Simulation summary

Crystal, Space group, Case, Theory, Theoretical band gap E_g [eV]
trigonal Hf2SnSe4Te2, "P3m1, no. 156", in the Hf2TiSe4Te2 lattice, DFT (LDA), 0.00
monoclinic AgZnInSe3, "Cm, no. 8", -, DFT-PBEsol, 0.00